Simulation summary

* amorphous Si oxynitride with 19% N: r2SCAN+rVV10 (remark: a learned potential made the glass; this method failed its lab check; its conductivities tend to be low) κ_AF at 600 K 1.24 W m-1 K-1
* a-Al–O (40 at.% Al and 60 at.% O): r2SCAN+rVV10 (remark: a learned potential made the glass; this method failed its lab check; its conductivities tend to be low) κ_AF at 100 K 0.572 W m-1 K-1, κ_AF at 150 K 0.924 W m-1 K-1, κ_AF at 200 K 1.20 W m-1 K-1, κ_AF at 250 K 1.40 W m-1 K-1, κ_AF at 400 K 1.75 W m-1 K-1, κ_AF at 500 K 1.86 W m-1 K-1
* amorphous H38Si34N28 at 1.779 g/cm³: r2SCAN+rVV10 (remark: a learned potential made the glass; this method failed its lab check; its conductivities tend to be low) κ_AF at 600 K 0.621 W m-1 K-1
* a-Al0.75Y0.25O1.5: r2SCAN+rVV10 (remark: a learned potential made the glass; this method failed its lab check; its conductivities tend to be low) κ_AF at 100 K 0.486 W m-1 K-1, κ_AF at 150 K 0.738 W m-1 K-1, κ_AF at 200 K 0.930 W m-1 K-1, κ_AF at 250 K 1.07 W m-1 K-1, κ_AF at 400 K 1.31 W m-1 K-1, κ_AF at 500 K 1.39 W m-1 K-1
* amorphous B71N29 at 2.458 g/cm³: r2SCAN+rVV10 (remark: a learned potential made the glass; this method failed its lab check; its conductivities tend to be low) κ_AF at 100 K 0.463 W m-1 K-1, κ_AF at 150 K 0.833 W m-1 K-1, κ_AF at 200 K 1.18 W m-1 K-1, κ_AF at 250 K 1.48 W m-1 K-1, κ_AF at 400 K 2.06 W m-1 K-1, κ_AF at 500 K 2.28 W m-1 K-1
* amorphous Al79Zr21 oxide: r2SCAN+rVV10 (remark: a learned potential made the glass; this method failed its lab check; its conductivities tend to be low) κ_AF at 600 K 1.62 W m-1 K-1
* a-Ge0.48As0.13Te0.39: r2SCAN+rVV10 (remark: a learned potential made the glass; this method failed its lab check; its conductivities tend to be low) κ_AF at 600 K 0.178 W m-1 K-1
* a-Si0.66Al0.22Ca0.12O1.77: r2SCAN+rVV10 (remark: a learned potential made the glass; the cells have voids; this method failed its lab check; its conductivities tend to be low) κ_AF at 600 K 1.08 W m-1 K-1
* a-Zr0.41Si0.33Hf0.26O2: r2SCAN+rVV10 (remark: a learned potential made the glass; this method failed its lab check; its conductivities tend to be low) κ_AF at 100 K 0.375 W m-1 K-1, κ_AF at 150 K 0.519 W m-1 K-1, κ_AF at 200 K 0.623 W m-1 K-1, κ_AF at 250 K 0.698 W m-1 K-1, κ_AF at 400 K 0.825 W m-1 K-1, κ_AF at 500 K 0.867 W m-1 K-1
* a-Si0.27Sb0.28Te0.1Se0.35: r2SCAN+rVV10 (remark: a learned potential made the glass; this method failed its lab check; its conductivities tend to be low) κ_AF at 600 K 0.140 W m-1 K-1
* a-Ge0.31As0.12Te0.47Se0.1: r2SCAN+rVV10 (remark: a learned potential made the glass; this method failed its lab check; its conductivities tend to be low) κ_AF at 100 K 0.129 W m-1 K-1, κ_AF at 150 K 0.134 W m-1 K-1, κ_AF at 200 K 0.137 W m-1 K-1, κ_AF at 250 K 0.138 W m-1 K-1, κ_AF at 400 K 0.139 W m-1 K-1, κ_AF at 500 K 0.139 W m-1 K-1
* a-Sb0.22S0.78: r2SCAN+rVV10 (remark: a learned potential made the glass; this method failed its lab check; its conductivities tend to be low) κ_AF at 100 K 0.145 W m-1 K-1, κ_AF at 150 K 0.158 W m-1 K-1, κ_AF at 200 K 0.164 W m-1 K-1, κ_AF at 250 K 0.167 W m-1 K-1, κ_AF at 400 K 0.171 W m-1 K-1, κ_AF at 500 K 0.172 W m-1 K-1
* amorphous Sn80Si12W8 oxide: r2SCAN+rVV10 (remark: a learned potential made the glass; this method failed its lab check; its conductivities tend to be low) κ_AF at 600 K 0.826 W m-1 K-1
* a-Ag0.07Sb0.43Se0.5: r2SCAN+rVV10 (remark: a learned potential made the glass; this method failed its lab check; its conductivities tend to be low) κ_AF at 100 K 0.157 W m-1 K-1, κ_AF at 150 K 0.167 W m-1 K-1, κ_AF at 200 K 0.171 W m-1 K-1, κ_AF at 250 K 0.173 W m-1 K-1, κ_AF at 400 K 0.175 W m-1 K-1, κ_AF at 500 K 0.175 W m-1 K-1
* a-In0.6Al0.4O1.5: r2SCAN+rVV10 (remark: a learned potential made the glass; this method failed its lab check; its conductivities tend to be low) κ_AF at 600 K 0.915 W m-1 K-1
* a-Al0.65Hf0.19Ti0.16O1.675: r2SCAN+rVV10 (remark: a learned potential made the glass; this method failed its lab check; its conductivities tend to be low) κ_AF at 600 K 1.43 W m-1 K-1
* a-HfLaZrOxNy (Hf:La:Zr = 50:39:11, O:N = 87:13): r2SCAN+rVV10 (remark: a learned potential made the glass; this method failed its lab check; its conductivities tend to be low) κ_AF at 600 K 0.868 W m-1 K-1
* a-Zr0.5Bi0.3Pb0.2O1.65: r2SCAN+rVV10 (remark: a learned potential made the glass; this method failed its lab check; its conductivities tend to be low) κ_AF at 600 K 0.661 W m-1 K-1
* amorphous Al64Si29Mg7 oxide: r2SCAN+rVV10 (remark: a learned potential made the glass; this method failed its lab check; its conductivities tend to be low) κ_AF at 100 K 0.512 W m-1 K-1, κ_AF at 150 K 0.780 W m-1 K-1, κ_AF at 200 K 0.981 W m-1 K-1, κ_AF at 250 K 1.13 W m-1 K-1, κ_AF at 400 K 1.38 W m-1 K-1, κ_AF at 500 K 1.46 W m-1 K-1
* a-Hf0.51Ba0.28Ti0.21O1.72: r2SCAN+rVV10 (remark: a learned potential made the glass; this method failed its lab check; its conductivities tend to be low) κ_AF at 100 K 0.332 W m-1 K-1, κ_AF at 150 K 0.438 W m-1 K-1, κ_AF at 200 K 0.518 W m-1 K-1, κ_AF at 250 K 0.577 W m-1 K-1, κ_AF at 400 K 0.672 W m-1 K-1, κ_AF at 500 K 0.701 W m-1 K-1
* a-In0.65W0.18Ge0.11Si0.06O1.855: r2SCAN+rVV10 (remark: a learned potential made the glass; this method failed its lab check; its conductivities tend to be low) κ_AF at 100 K 0.373 W m-1 K-1, κ_AF at 150 K 0.475 W m-1 K-1, κ_AF at 200 K 0.541 W m-1 K-1, κ_AF at 250 K 0.587 W m-1 K-1, κ_AF at 400 K 0.661 W m-1 K-1, κ_AF at 500 K 0.684 W m-1 K-1
* a-Ge0.17Sb0.33S0.5: r2SCAN+rVV10 (remark: a learned potential made the glass; this method failed its lab check; its conductivities tend to be low) κ_AF at 600 K 0.168 W m-1 K-1
* a-Zn0.69W0.17Ga0.14O1.41: r2SCAN+rVV10 (remark: a learned potential made the glass; this method failed its lab check; its conductivities tend to be low) κ_AF at 600 K 0.716 W m-1 K-1
* amorphous Si77Ca23 oxynitride with 18% N: r2SCAN+rVV10 (remark: a learned potential made the glass; this method failed its lab check; its conductivities tend to be low) κ_AF at 600 K 1.06 W m-1 K-1